First-principles data

Compound  Symmetry  Case  Method  Remark  Total spin moment m<sub>s</sub> of the cell [μ_B]  Maximum site-projected spin moment [μ_B]
trigonal ordered WS<sub>0.5</sub>Se<sub>1.5</sub>  P3m1  As-on-Se substitution (As<sub>Se</sub>) (site 3 of 3), 8.33% As  DFT (PBE)  doubtful: the moment doesn't fit the electron count, so bands are partly filled on this k-mesh  0.606  0.119